PBE gives KAlSe2 [No. 140] a shear modulus of 14 GPa and a Young's modulus of 35 GPa.

r²SCAN predicts that Ba2LaNbO6 [No. 12] has a shear modulus of 44 GPa and a Young's modulus of 119 GPa.

r²SCAN predicts that AcPaO4 [No. 15] (treated as non-magnetic) has a shear modulus of 47.7 GPa and a Young's modulus of 119 GPa.

r²SCAN predicts that La2(CN2)NCl [Cmmm] has a shear modulus of 26 GPa and a Young's modulus of 71 GPa.

r²SCAN gives Ni2TiIn [Fm-3m] a shear modulus of 51 GPa and a Young's modulus of 139 GPa.

r2SCAN+rVV10 gives TlTmTe2 [No. 194] a shear modulus of 18.8 GPa and a Young's modulus of 48.2 GPa.

r²SCAN gives CdCrO3(SO4) [P-1] a shear modulus of 10.8 GPa and a Young's modulus of 24.5 GPa.

PBE gives pyrite-type NiSe2 a shear modulus of 39 GPa and a Young's modulus of 102 GPa.

r²SCAN predicts that Eu3Sn [No. 221] has a shear modulus of 23.8 GPa and a Young's modulus of 57 GPa.

r2SCAN+rVV10 predicts that Rb3ZnCl5 [Fm-3m] has a shear modulus of 7 GPa and a Young's modulus of 17 GPa.

r²SCAN gives CaAl2Si2-type BaMg2As2 a shear modulus of 37 GPa and a Young's modulus of 88 GPa.

PBE predicts that PtSn4 [No. 68] has a shear modulus of 28.8 GPa and a Young's modulus of 74 GPa.